Task: estimate the SevenNet-0 (machine-learned potential) result for GaAlO3 in R-3 (R-3-type order, 38% pairs of dissimilar atoms).
Answer: total energy minus that of the R32 configuration in which 75% of pairs are unlike -3.501 meV per atom

Task: estimate the LDA result for cubic perovskite KSnI3 (P = 6 GPa) (remark: doubtful: the k-mesh, or the interpolation on it, may be too coarse; without LO-TO splitting).
Answer: highest-frequency Γ mode without LO–TO splitting 144 cm^-1

Task: estimate the PBE result for B2 CoFe in Pm-3m.
Answer: D(E) averaged from about 0.2 eV below to about 0.2 eV above EF 0.719 states/eV per atom, mean Fermi velocity ⟨vF⟩ 3.431 10⁵ m/s, spin polarization near the Fermi level -61.63 % and max. atomic spin moment ms 2.769 μ_B
In experiments on it, the ordered moment is 2.9 μB (for Fe).

Q: What does PBEsol give for AlSc2N3 in Immm?
A: The density ρ is 4.261 g cm⁻³, the mean nearest-neighbour distance is 2.126 Å, the a is 3.061 Å, the b lattice parameter is 4.419 Å, the c-axis length is 9.157 Å and the ⟨dNN⟩ (Al site, 6-fold coordination) is 2.131 Å.